First-principles data

r²SCAN+U predicts that Rb2MgMnF6 (Fm-3m) has a G of 41 GPa and an elastic modulus of 104 GPa.
r²SCAN+U gives K2NiO3 (Cmcm) a G of 23 GPa and an elastic modulus of 60 GPa.
r²SCAN+rVV10 gives CuHgZn (Imma) a G of 42 GPa and an elastic modulus of 113 GPa.
r2SCAN meta-GGA predicts that V2Mn5Co2Al3 (Immm) has a G of 96 GPa and an elastic modulus of 222 GPa.
r2SCAN meta-GGA gives Li2Rh (R32) a G of 25 GPa and an elastic modulus of 68 GPa.
r2SCAN meta-GGA predicts that K2Ge2TaNbO10 (P-1) has a G of 50 GPa and an elastic modulus of 123 GPa.
r²SCAN+rVV10 gives ReGaGe (P4/nmm) a G of 157 GPa and an elastic modulus of 377 GPa.
DFT (PBEsol) predicts that TlAu3S2 (P-3m1) has a G of 7 GPa and an elastic modulus of 18 GPa.
r2SCAN meta-GGA gives Ca4MgAl10C10 (P-3m1) a G of 113 GPa and an elastic modulus of 264 GPa.
r2SCAN meta-GGA predicts that Li3Ti5Co3Ni2Ge5 (I-4m2) has a G of 98 GPa and an elastic modulus of 242 GPa.
r²SCAN+U predicts that LiCr(CO3)2 (R-3) has a G of 55 GPa and an elastic modulus of 135 GPa.
r2SCAN meta-GGA gives HfZr3N4 (P3m1) a G of 163 GPa and an elastic modulus of 403 GPa.
r2SCAN meta-GGA gives AgCuSiTe3 (Cc) a G of 21 GPa and an elastic modulus of 55 GPa.
r²SCAN+U predicts that Ni2In2O7 (Fd-3m) has a G of 122 GPa and an elastic modulus of 310 GPa.
r2SCAN meta-GGA predicts that Y4CN (Imma) has a G of 46 GPa and an elastic modulus of 116 GPa.
r2SCAN meta-GGA gives HfZr2TiN4 (P4/mmm) a G of 165 GPa and an elastic modulus of 409 GPa.
r²SCAN+U gives KTlTi2V2O10 (Pna2_1) a G of 35 GPa and an elastic modulus of 88 GPa.
r2SCAN meta-GGA predicts that Hf2TlC MAX phase has a G of 93 GPa and an elastic modulus of 228 GPa.
r2SCAN meta-GGA gives Ag5Zn4Al (R-3m) a G of 29 GPa and an elastic modulus of 79 GPa.
DFT (PBEsol) predicts that Y4MgAg3 (Im-3m) has a G of 29 GPa and an elastic modulus of 77 GPa.
r2SCAN meta-GGA gives Be2SiS4 (I-4) a G of 52 GPa and an elastic modulus of 125 GPa.
r2SCAN meta-GGA predicts that Zn4Ga3B3O13 (P-43n) has a G of 55 GPa and an elastic modulus of 148 GPa.
r²SCAN+rVV10 predicts that Tl2SrSb4Si4O20 (P-31m) has a G of 31 GPa and an elastic modulus of 79 GPa.
r²SCAN+rVV10 predicts that HfCl2 (P6_3/mmc) has a G of 26 GPa and an elastic modulus of 65 GPa.
r2SCAN meta-GGA gives ZrTiNb2O6N2 (P-1) a G of 94 GPa and an elastic modulus of 247 GPa.
r2SCAN meta-GGA gives NiPtAl2Si2 (P-4m2) a G of 68 GPa and an elastic modulus of 179 GPa.
r²SCAN+U predicts that AgPb2Zn2GaW2O12 (I41/acd) has a G of 49 GPa and an elastic modulus of 130 GPa.
r²SCAN+rVV10 gives Fe(OH)F (R3m) a G of 16 GPa and an elastic modulus of 45 GPa.
r2SCAN meta-GGA predicts that Nb2VMoSe6 (P6322) has a G of 55 GPa and an elastic modulus of 132 GPa.
r2SCAN meta-GGA predicts that In2PbSnBi2 (P-6m2) has a G of 19 GPa and an elastic modulus of 50 GPa.
r²SCAN+U+rVV10 gives Pb2Mn3Se3Br4 (C2/m) a G of 20 GPa and an elastic modulus of 51 GPa.
r²SCAN+U gives NiPdO2 (Pmna) a G of 41 GPa and an elastic modulus of 113 GPa.